rVV10 predicts that Tl2ICl (Amm2) (-1% biaxial strain in the (001) plane) has a cell volume per atom of 35.3 Å³/atom.

HSE06 gives Cd5S4Te (R3m) a cell volume per atom of 27.3 Å³/atom.

PBEsol predicts that Ca4Po3Te (Pm-3m) has a cell volume per atom of 33.0 Å³/atom.

PET-MAD-S 1.6 (machine-learned potential) predicts that BaScF5 (P4/mmm, no. 123) has a cell volume per atom of 12.9 Å³/atom.